DFT results

Calculations on a vacancy on the vanadium sublattice in Sr2VN3 [C2/c, #15] with r²SCAN with HSE06 band edges (remark: further charges may be stable) yield an emission width at 300 K (electron capture at charge +3) of 0.45 eV.